First-principles data

MgZr2Ge (P4/mmm)
functional: PET-MAD-S 1.6 (machine-learned potential)
Hill shear modulus: 39.54 GPa
modulus of elasticity (Hill average): 103.1 GPa
elastic stiffness coefficient c11: 117.1 GPa
elastic stiffness coefficient c12: 87.67 GPa
elastic stiffness coefficient c13: 62.31 GPa
elastic stiffness coefficient c33: 130.4 GPa

cubic Ba₂RhVO₆ (Fm3̄m)
functional: PET-OMAD-S (machine-learned potential)
Hill shear modulus: 90.80 GPa
modulus of elasticity (Hill average): 232.6 GPa
elastic stiffness coefficient c11: 274.4 GPa
elastic stiffness coefficient c12: 128.3 GPa
elastic stiffness coefficient c44: 105.1 GPa
isotropic Poisson ratio (VRH): 0.281